Calculated properties

Cd2HgZnS4 in R3m | DSH+SOC | calculated smallest direct gap 1.950 eV
FrGaO2 in I-42d | hybrid DFT (HSE06) | calculated smallest direct gap 4.505 eV | reciprocal of the direction-averaged inverse hole effective mass 2.475 m_0 | isotropic shear modulus μ (Hill approximation) 31.15 GPa | Hill Young's modulus E_H 81.72 GPa | C11 139.5 GPa | C12 28.42 GPa
silver aluminum disulfide in C2 | hybrid DFT (HSE06) | calculated smallest direct gap 2.678 eV; vs observed: AgAlS2 (chalcopyrite, I-42d): band gap 3.13 eV
In5GaP4Sb2 in C222, +0.5% uniaxial strain along [010] | B1WC | calculated smallest direct gap 0.576 eV
SnPbGe4S2Te4 in Cm, +3% biaxial strain in the (001) plane | DFT (PBEsol) | calculated smallest direct gap 0.452 eV
Mg3Cd3Se5Te in P3m1, -0.8% uniaxial strain along [0001] | optB88-vdW | calculated smallest direct gap 0.464 eV
zircon-type lutetium vanadate in I4_1/amd, +0.8% biaxial strain in the (001) plane | hybrid DFT (HSE06) | calculated smallest direct gap 4.602 eV | strain energy per atom 1.292 meV/atom | average in-plane stress (tensile positive) 1.991 GPa; vs observed: unstrained LuVO4 (I41/amd): band gap 3.8 eV (single crystal)
Hg2Zn4S3Se3 in P3m1 | vdW-DF3-opt2 | calculated smallest direct gap 0.316 eV